* the gas-phase ion-pair formation e⁻ + WF6(thf) → WF5(thf)⁺ + F⁻ + e⁻, thf: tetrahydrofuran: PBE0-D3(BJ)//ωB97X-D3(BJ) (remark: not checked against measurements) thermodynamic threshold (T = 0 K) 8.06 eV
* gas-phase dissociative ionization e⁻ + Bi(NMe2) → Bi + NMe2⁺ (rearranged) + 2 e⁻: B2GP-PLYP-D3(BJ)//ωB97X-D3(BJ) (remark: not checked against measurements; a ground state's spin is unsure) thermodynamic threshold (T = 0 K) 7.34 eV
* gas-phase dissociative ionization e⁻ + ZnMe2(NCMe) → ZnMe2 + MeCN⁺ + 2 e⁻, NCMe: acetonitrile: CCSD(T)//ωB97X-D3(BJ) (remark: not checked against measurements) thermodynamic threshold (T = 0 K) 12.35 eV
* gas-phase dissociative electron attachment e⁻ + Al(MeCp)Me2 → Al(MeCp)Me + CH3⁻: CCSD(T)//ωB97X-D3(BJ) (remark: not checked against measurements) thermodynamic threshold (T = 0 K) 3.24 eV